InGaZnO4 in a low-density amorphous state at 5.24 g/cm³, O atom (neighbours Ga at 1.87 Å (which has 4 O), Zn at 1.97 Å (3 O), In at 2.17 Å (5 O), Zn at 2.34 Å (3 O); 2.69 Å from the defect) at interstitial H (charge -1; as H on metal; nearest metals Zn at 1.6 Å, Zn at 1.8 Å, Zn at 3.3 Å, Ga at 3.4 Å and Ga at 3.7 Å) by DFT (r2SCAN) (remark: not checked against measurements; a learned potential made the glass; usually not the lowest form at this charge; without the cell's charged background, about 0.2 eV higher per unit of positive charge; with the core hole its sign may differ) => initial-state oxygen 1s core-electron binding energy minus its mean value in the film without defects -0.32 eV, initial-state O 1s core-level binding energy shift relative to the same atom in the defect-free structure -0.32 eV